[r²SCAN] trigonal Fe₂Si (space group P3̄m1, trigonal) (remark: doubtful): magnetic moment = 0.67 μB/atom
[r²SCAN] FeO (space group P42/mmc), on the lattice of CuO: magnetic moment = 1.99 μB/atom
[GGA-PBEsol] tetragonal GdAsO₄ (space group I4₁/amd, tetragonal), +3.38% [110]/[001] shear strain: magnetic moment = 1.17 μB/atom
[r2SCAN+SOC] tetragonal MnVCo₆Al₄ (space group I4/mmm, tetragonal) (remark: doubtful): magnetic moment = 0.54 μB/atom
[AM05] Fr2CuCl5 (space group P4/mmm): magnetic moment = 0.07 μB/atom
[r²SCAN] orthorhombic Y₂Mn₂FeCoGe₄ (space group C222, orthorhombic): magnetic moment = 1.10 μB/atom
[LDA] trigonal NbMoSe₃Te (space group P3m1, trigonal): magnetic moment = 0.00 μB/atom
[vdW-DF-C09] monoclinic Mg₆NbV₂Pb₃ (space group C2/m, monoclinic): magnetic moment = 0.38 μB/atom
[optB86b-vdW] cubic Mn₃Cu (space group Pm3̄m, cubic): magnetic moment = 0.35 μB/atom
[LDA] cubic Co₂AlSi (space group Fm3̄m, cubic), (110) biaxial strain, ε = +1.6%: magnetic moment = 0.23 μB/atom
[PBEsol+SOC] Fe4Al3 (space group I4/mmm): magnetic moment = 1.19 μB/atom
[HSE] triclinic Ba₂LaRuO₆ (space group P1̄, triclinic) (remark: not the ground state): magnetic moment = 0.30 μB/atom